{"compound": "PdCoZr4", "space_group": "No. 123", "method": "EAM (force field)", "volume [A^3/atom]": 20}
{"compound": "VTiC", "space_group": "No. 11", "method": "r2SCAN meta-GGA", "volume [A^3/atom]": 12}
{"compound": "HgZn5S6", "space_group": "C222", "method": "DFT (PBEsol)", "lowest zone-center optical phonon frequency (negative if imaginary) [1/cm]": 46.79, "mean clamped-ion dielectric constant": 6.663, "lattice thermal conductivity at 300 K, averaged over x, y and z [W/mK]": 6.015, "lattice thermal conductivity (κxx + κyy + κzz)/3 at 300 K with one isotope per element [W/mK]": 6.241, "isotropically averaged refractive index n(λ → ∞)": 2.581}
{"compound": "TiV3C4", "space_group": "No. 65", "method": "MACE-MPA-0 (machine-learned potential)", "remark": "without LO-TO splitting", "maximum zone-center phonon frequency (no LO-TO splitting) [1/cm]": 728}
{"compound": "Cu4CoCdO6", "space_group": "No. 25", "method": "r2SCAN meta-GGA", "remark": "not the ground state; doubtful", "calculated energy band gap [eV]": 0.0}
{"compound": "MgNa2SiSe4", "space_group": "No. 121", "method": "r2SCAN meta-GGA", "volume [A^3/atom]": 23}
{"compound": "TiNbGa6", "space_group": "P4/mmm", "system": "on the lattice of TiNbAl6", "method": "r2SCAN meta-GGA", "calculated energy band gap [eV]": 0.0}
{"compound": "Zr2MoAg", "space_group": "P4/mmm", "method": "HISS", "volume [A^3/atom]": 20}
{"compound": "YTiF6", "space_group": "Fm-3m", "method": "r2SCAN meta-GGA", "remark": "doubtful: the run may have ended in a false, metastable or unconverged electronic or spin state", "lowest zone-center optical phonon frequency (negative if imaginary) [1/cm]": -790.4}
{"compound": "ordered PbS0.375Se0.125Te0.5", "space_group": "No. 166", "method": "r2SCAN+rVV10", "remark": "doubtful: it includes the strain energy of another functional's geometry", "formation energy [eV per atom]": -0.6}
{"compound": "H4PbNCl3", "space_group": "No. 146", "system": "external pressure of 8 GPa", "method": "r2SCAN meta-GGA", "lowest zone-center optical phonon frequency (negative if imaginary) [1/cm]": 32.40, "mean clamped-ion dielectric constant": 3.811, "isotropically averaged refractive index n(λ → ∞)": 1.952}
{"compound": "VS2 (vanadium disulfide)", "space_group": "No. 186", "method": "DFT-LDA", "magnetization M [μ_B/atom]": 0.0}